Calculated properties

Crystal, Symmetry, Case, Functional, Remark, Result
CoCp2 adsorbed on Co/Si-terminated CoSi(100), -, -, rev-vdW-DF2, -, closest C(ads)–Co(surf) contact 2.21 angstrom; longest intra-adsorbate Co-C bond length 2.17 angstrom; longest C–C bond in the adsorbed species 1.47 angstrom
the gas-phase reaction MoCl5 + cyclo[NHSiH2NHSiH2] → Mo(NHSiH2NHSiH2Cl)Cl4, -, second reactant: a molecular model of a silazane ring of two Si; surface modeled: silicon nitride, ωB97M-V//ωB97X-D3(BJ), not checked against measurements; a structure keeps a stray imaginary mode, ΔH_rxn at 298 K -166.0 kJ/mol; reaction Gibbs energy ΔrG at 100 °C and 1 bar -104.6 kJ/mol; reaction Gibbs energy ΔrG at 200 °C and 1 bar -86.9 kJ/mol; reaction Gibbs energy ΔrG at 300 °C and 1 bar -69.2 kJ/mol; reaction Gibbs energy ΔrG at 400 °C and 1 bar -51.4 kJ/mol
tetragonal AlHf2, #140, r2SCAN-relaxed structure, HSE06 + Boltzmann transport with a constant relaxation time, the same calculation in r2SCAN missed its lab check on Hall coefficients for a constant mean free path; so anisotropic that a polycrystal's value can lie far from the mean, "weak-field ordinary Hall coefficient at 295 K with the magnetic field along the a axis 1.42 ×10⁻¹⁰ m³/C; ordinary part of the weak-field Hall coefficient at 295 K for H//c (RH < 0 if electron-like) 8.41 ×10⁻¹⁰ m³/C; ordinary ⟨RH⟩ (295 K, B → 0, orientation average) 3.75 ×10⁻¹⁰ m³/C"
hexagonal WC, #187, "suspended (0001)-oriented film, 2.41 nm in thickness,, 17 atomic planes, both outermost planes W, [11-20] transport at 300 K", PBEsol on rescaled r2SCAN geometries, not checked against measurements, conductance per unit width in the ballistic limit (Fermi energy shifted by -0.2 eV) 13.9 G₀/nm; conductance per unit width in the ballistic limit (Fermi energy shifted by -0.1 eV) 11.7 G₀/nm; conductance per unit width in the ballistic limit (Fermi energy shifted by +0.1 eV) 9.96 G₀/nm; conductance per unit width in the ballistic limit (Fermi energy shifted by +0.2 eV) 8.65 G₀/nm